First-principles data

1. CaMnP2Ru [I-4m2]: r2SCAN shear elastic modulus 77.1 GPa, tensile modulus 186 GPa, Poisson's ratio 0.20, density 5.46 g/cm^3, bulk modulus 102 GPa, universal anisotropy index (5G_V/GR + KV/KR − 6) 0.23
2. AsPd5Zr [P4/mmm]: r2SCAN mean atomic volume 16.4 Å³ per atom